Simulation summary

formula	space group	system	theory	remark	migration energy Em along [010] excluding zero-point energy [eV]	diffusion barrier along [010] with r2SCAN zero-point correction [eV]
rhodium silicide	Pnma	diffusion of interstitial oxygen	r2SCAN+rVV10 on rescaled r2SCAN geometries	not checked against measurements	0.13	0.10
titanium monosilicide	Pnma	diffusion of interstitial fluorine	PBEsol on rescaled r2SCAN geometries	not checked against measurements	0.84	0.83